| crystal | case | theory | remark | result |
|---|---|---|---|---|
| the reaction NiCp(NO)* → Ni(NO)* + (Cp)* on Al/Ni-terminated NiAl(110) precovered with 2.1 CH3CH(CH2)CH3 per nm² | 0.94 nm² cell | harmonic transition-state theory on optB88-vdW//rev-vdW-DF2 | the same calculation in rev-vdW-DF2 missed its lab check on clean surfaces' barriers; a lower path may have been missed; DFT didn't follow the whole path; may be too fast, as any rise to the separated fragments isn't counted | log10(kf/s⁻¹) at 200 °C -12.2; log10(kf/s⁻¹) at 300 °C -7.7; log10(kf/s⁻¹) at 400 °C -4.5; log10 of the reactive sticking probability at 300 °C, assuming no blocking by the layer -4.0 |
| the reaction HI* → H* + I* on Ru(0001) precovered with 1.3 PhEt per nm² | 1.59 nm² cell, PhEt: ethylbenzene | harmonic transition-state theory on RPBE//rev-vdW-DF2 | - | log10(kf/s⁻¹) at 200 °C 10.6; log10(kf/s⁻¹) at 300 °C 11.0; log10(kf/s⁻¹) at 400 °C 11.3; log10 of the reverse reaction rate per site in s⁻¹ at unit coverages and 300 °C -7.3 |
| *CH2C(O)O → *CHC(O)O + *H over Ir(100) | - | harmonic transition-state theory on optB88-vdW//rev-vdW-DF2 | the same calculation in rev-vdW-DF2 missed its lab check on barriers | log10(kf/s⁻¹) at 200 °C 8.6; log10(kf/s⁻¹) at 300 °C 9.5; log10(kf/s⁻¹) at 400 °C 10.1; log10 of the reverse reaction rate per site in s⁻¹ at unit coverages and 300 °C 6.3 |
| *(CH3)3CNH2 → *(CH3)3CNH + *H on Mo(110) predosed with chlorine to 8.0 atoms nm⁻² | lateral cell area: 1.12 nm² | harmonic transition-state theory on RPBE//rev-vdW-DF2 | the layer rearranges into a higher form than its reference, and a lower one may exist; may be too fast, as any rise to the separated fragments isn't counted; the reactant is unbound in this method, so this means little | log10(kf/s⁻¹) at 200 °C -2.6; log10(kf/s⁻¹) at 300 °C 0.1; log10(kf/s⁻¹) at 400 °C 1.9 |
| Mo3Si(110) surface reaction Si3H8* → SiH3SiH2SiH2* + H* (Si-terminated slab, 8.9 at./nm² of preadsorbed Si) | lateral cell area: 1.35 nm² | harmonic transition-state theory on optB88-vdW//rev-vdW-DF2 | the same calculation in rev-vdW-DF2 missed its lab check on clean surfaces' barriers | log10(kf/s⁻¹) at 200 °C 5.8; log10(kf/s⁻¹) at 300 °C 6.7; log10(kf/s⁻¹) at 400 °C 7.4; log10 of the reverse reaction rate per site in s⁻¹ at unit coverages and 300 °C 2.5; common logarithm of the reaction probability per molecule striking the surface from the gas at 300 °C -3.6 |
| the reaction CH2F2* → CHF2* + H* on Rh(100) | - | harmonic transition-state theory on r²SCAN+rVV10//rev-vdW-DF2 | the same calculation in rev-vdW-DF2 missed its lab check on barriers | log10(kf/s⁻¹) at 200 °C 8.2; log10(kf/s⁻¹) at 300 °C 8.8; log10(kf/s⁻¹) at 400 °C 9.3; log10 of the reverse reaction rate per site in s⁻¹ at unit coverages and 300 °C 4.3; common logarithm of the reaction probability per molecule striking the surface from the gas at 300 °C -3.2 |
| CH2OH* dissociation to CHOH* + H* on the (110) face of Al-terminated D0₂₃ (ZrAl3-type) ZrAl3 | - | harmonic transition-state theory on r²SCAN+rVV10//rev-vdW-DF2 | the same calculation in rev-vdW-DF2 missed its lab check on barriers | log10(kf/s⁻¹) at 200 °C -2.1; log10(kf/s⁻¹) at 300 °C 0.4; log10(kf/s⁻¹) at 400 °C 2.3; log10 of the reverse reaction rate per site in s⁻¹ at unit coverages and 300 °C 6.6 |
| dissociation of adsorbed COH into CO* and H* on Al-terminated Ni2Al3(10-11) | - | harmonic transition-state theory on r²SCAN+rVV10//rev-vdW-DF2 | the same calculation in rev-vdW-DF2 missed its lab check on barriers | log10(kf/s⁻¹) at 200 °C 0.2; log10(kf/s⁻¹) at 300 °C 2.3; log10(kf/s⁻¹) at 400 °C 3.8; log10 of the reverse reaction rate per site in s⁻¹ at unit coverages and 300 °C -4.1 |
| surface step MoCl5* + SiI3* → MoCl4* + SiClI3* at Si-terminated MoSi2(10-11) in its hexagonal phase | - | harmonic transition-state theory on optB88-vdW//rev-vdW-DF2 | the same calculation in rev-vdW-DF2 missed its lab check on barriers; the surface itself rearranges; an adsorbate has partly split; the path may rise further; a much lower path may exist; only an estimate, as no saddle converged | log10 of the forward rate coefficient in s⁻¹ per surface site at 200 °C, for unit coverages of the reactants -3.3; log10 of the forward rate coefficient in s⁻¹ per surface site at 300 °C, for unit coverages of the reactants -0.4; log10 of the forward rate coefficient in s⁻¹ per surface site at 400 °C, for unit coverages of the reactants 1.5 |
| reaction AlH3(N(CH3)3)* → AlH3* + N(CH3)3* on Al-terminated RuAl(100) precovered with 22.3 Ru per nm² | lateral cell area: 1.07 nm² | harmonic transition-state theory on optB88-vdW//rev-vdW-DF2 | the same calculation in rev-vdW-DF2 missed its lab check on clean surfaces' barriers; a bond is so stretched that an adsorbate may be little more than its pieces; the program warned about an electronic state; a pose with a barely broken bond is lower; an adsorbed state may be short-lived; it may split as it lands; the layer has a lower arrangement that the search missed; the layer is metastable; may be too fast, as any rise to the separated fragments isn't counted | log10(kf/s⁻¹) at 200 °C -3.9; log10(kf/s⁻¹) at 300 °C -0.9; log10(kf/s⁻¹) at 400 °C 1.2 |
| CH2NH2* → CH2* + NH2* on Co/Si-terminated CoSi2(110) | - | harmonic transition-state theory on optB88-vdW//rev-vdW-DF2 | the same calculation in rev-vdW-DF2 missed its lab check on barriers | log10(kf/s⁻¹) at 200 °C 3.8; log10(kf/s⁻¹) at 300 °C 5.5; log10(kf/s⁻¹) at 400 °C 6.7; log10 of the reverse reaction rate per site in s⁻¹ at unit coverages and 300 °C -3.0 |
| surface reaction SiH3* → SiH2* + H* on CsCl-type RuSi (110), Ru/Si-terminated, carrying 14.4 Si per nm² beforehand | lateral cell area: 0.97 nm² | harmonic transition-state theory on rev-vdW-DF2 | this method missed its lab check on clean surfaces' barriers; the surface itself rearranges; the barrier may be too high, as the path starts above the reactants' lowest state | log10(kf/s⁻¹) at 200 °C 2.9; log10(kf/s⁻¹) at 300 °C 4.5; log10(kf/s⁻¹) at 400 °C 5.5; log10 of the reverse reaction rate per site in s⁻¹ at unit coverages and 300 °C 4.9 |
| reaction Hf(N(CH3)2)3Cp(NH)* → Hf(N(CH3)2)3(Cp)* + NH* on Hf/N-terminated HfN(100) | - | harmonic transition-state theory on r²SCAN+rVV10//rev-vdW-DF2 | the same calculation in rev-vdW-DF2 missed its lab check on barriers; a much lower path may exist | log10(kf/s⁻¹) at 200 °C -23.6; log10(kf/s⁻¹) at 300 °C -17.2; log10(kf/s⁻¹) at 400 °C -12.7; log10 of the reverse reaction rate per site in s⁻¹ at unit coverages and 300 °C 0.9 |